formula, functional, remark, electron Schottky barrier [eV], hole Schottky barrier [eV]
NbC(100) on a Ba2ZnBi2(010) substrate, r2SCAN+rVV10 with HSE06 band edges, this method failed a lab check: a barrier's change between two metals on one substrate, 0.29, -0.25
InP(100)/Y2C interface, r2SCAN with HSE06 band edges, this method failed its lab check, -0.22, 1.56